Calculated properties

Calculations on the gas-phase abstraction Ru(MeCp)2 + O → Ru(cyclo[C(CH2)CHCHCHCH])(MeCp) + OH with transition-state theory with Eckart tunneling on PW6B95-D3(BJ)//ωB97X-D3(BJ) (remark: not checked against measurements; a lower saddle may exist) yield a log₁₀ of the rate coefficient in cm³ molecule⁻¹ s⁻¹ at 100 °C in the high-pressure limit of -11.2, a log₁₀ of the rate coefficient in cm³ molecule⁻¹ s⁻¹ at 200 °C in the high-pressure limit of -11.3, a log₁₀ of the rate coefficient in cm³ molecule⁻¹ s⁻¹ at 300 °C in the high-pressure limit of -11.3 and a log₁₀ of the rate coefficient in cm³ molecule⁻¹ s⁻¹ at 400 °C in the high-pressure limit of -11.3.